At the a calculation of effective masses (r2SCAN on HSE06's structure, without spin-orbit coupling) level, GaLiO2 [Pmc21, No. 26] shows an energy separation between the CBM and the opposite-spin conduction band edge of 0.00 eV, an interband spacing to the next-higher band at the electron band edge of 3.14 eV, a minimum energy spacing between the highest and second-highest valence bands near the band edge of 0.02 eV, a hole effective mass in the lightest direction of 1.33 m₀, an effective hole mass mh* along the direction of largest mass of 8.56 m₀ and a magnitude of the exchange splitting of the valence band edge of 0.00 eV. According to DFT-r2SCAN, Zr2Zn [I4/mmm] (spin-orbit: if heavy) has an α²F-weighted log-average phonon energy from r2SCAN, including any correction for SOC of 11.5 meV, a clean-limit λL (r2SCAN, SOC-corrected where applicable) of 63 nm, a coherence length ξ of the defect-free superconductor from r2SCAN, with any correction for spin-orbit interaction of 91 nm, a relative spread of the superconducting gap over the Fermi surface (r2SCAN, with any SOC correction) of 32 % and a λ × mean-squared phonon energy from r2SCAN (SOC correction included, if any) of 158 meV². At the DFT-r2SCAN level, Ni6FeMn3 [P4/mmm, No. 123] (remark: the magnetic order is undecided) shows a largest site-resolved magnetic moment of 3.73 μ_B, a magnetic polarization J of 1.86 T, a modulus of the electron spin polarization P(EF) of 68 % and an energy of the lowest non-ferromagnetic order relative to the ferromagnetic state of 0.0 meV per magnetic atom. According to DFT-r2SCAN, Cu13Al2SnS16 [Cm] has a modulus of rigidity of 26 GPa and an E of 71 GPa. According to r2SCAN+rVV10, a (100) slab of In2BiS4 [P4/nnc, No. 126] has a valence band maximum below the vacuum level of 6.50 eV. According to r2SCAN+rVV10, Sc3Ag2AsTe4 [R-3m, No. 166] has a net spin moment of 0.00 μB per atom. According to r2SCAN+rVV10, Ta2SnIn2O6 [Cmcm, No. 63] has a modulus of rigidity of 33 GPa and an E of 87 GPa. According to DFT-r2SCAN, a (10-12) slab of Sc4ZnN3 [P63/mmc, No. 194] has a vacuum work function of 3.03 eV. According to rev-vdW-DF2, SnAs2S2 [R-3m, No. 166] has a volume of 22.9 Å^3/atom. According to linear response in r2SCAN, Al3CuSr [I4mm, No. 107] has an electron-phonon coupling constant λ (r2SCAN) of 0.31. According to r2SCANh, Si2C [P43212] has an optical permittivity ε_opt of 12.96, a lowest optical phonon frequency at Γ of 189 cm⁻¹ and a maximum zone-center phonon frequency with LO-TO splitting of 858 cm⁻¹. According to DFT-r2SCAN, NbMoGeAs3 [Cm] has a volume of 17.6 Å^3/atom.